DFT results

Compound, Space group, Case, Functional, Volume [Å³ per atom]
TiTa3Si2, Fmm2, "(001) biaxial strain, ε = +1%", DFT (r2SCAN), 16
AgGa2BiSe2, I-4m2, -, DFT (r2SCAN), 27
Y2ZnIn, P4/mmm, uniaxially strained by -2.4% along [001], MS0, 24
BiSbTe3, Pmn21, -, r²SCAN+D4, 35
SrB2ZrS3O3, P1, -, PBE0-1/3, 17
YScZn2, Fm-3m, -, DFT (LDA), 19
Sn5GeSi3C3, P31m, -, PET-OMat-S (machine-learned potential), 21
Ba3LaO4, C2/m, "(001) biaxial strain, ε = -4.5%", DFT (r2SCAN), 19
Ti2Zr4B3C, C2, -, hybrid DFT (HSE06), 15
CuAl5, Pmmm, -, EAM (force field), 16
HfAu5, P-62m, -, OFR2, 17
Zn4S3Te, P3m1, -, DFT (r2SCAN), 22
Ba2ZnCuP2, P-6m2, -, PET-OMat-S (machine-learned potential), 25
Ni3Ag3Sn2, P-6m2, -, AM05, 15
CaMgGe, P63/mmc, -, hybrid DFT (HSE06), 24
Mg2HfZrAu4, P4/mmm, -, DFT (r2SCAN), 19